- Sm2O2S (space group P-3m1), (10-11) surface, slab thickness = 5.9 Å: PBEsol nearest-neighbor distance averaged over all atoms 2.263 Å, z_max − z_min of the slab's atomic positions 4.683 Å, minimum interatomic distance 2.106 Å
- MgCd3Zn2Te6 (space group Cm): HSE06 calculated E_gap 1.84 eV
- Mn3Cu3Se8 (space group R-3m), neutral Mn-on-Cu antisite (4-fold site), 28-atom cell, from the pure elements: SevenNet-l3i5 (machine-learned potential) formation energy E_f -0.39 eV
- Ba-Au-Sn compound Ba3Au8Sn3 (space group P-1), As on the Sn site (5-fold site), sublattice concentration 1/6: MACE-MPA-0 (machine-learned potential) substitution energy 0.16 eV
- Cs2AgPbCl6 (space group I4/mmm), neutral Pb vacancy, 40-atom cell: BEEF-vdW DOS within ~0.4 eV of EF 0.192 states/eV per atom
- sodium lithium telluride (NaLiTe) (space group P4/nmm), (100) surface, slab thickness = 6.7 Å: HSE06 nearest-neighbor distance averaged over all atoms 2.787 Å, z_max − z_min of the slab's atomic positions 4.558 Å, minimum interatomic distance 2.609 Å
- calcium zinc gallium silicide (CaZn2GaSi) (space group I-4m2), (100) surface, slab thickness = 6.0 Å: r²SCAN+SOC (remark: doubtful) DOS within ~0.2 eV of EF 0.374 states/eV per atom
- Nb-Ir-Cu compound NbIr2Cu (space group I4/mmm): PBEsol elastic modulus C33 380.1 GPa, elastic modulus C44 145.8 GPa, Poisson's ratio from the Hill-averaged bulk and shear moduli 0.322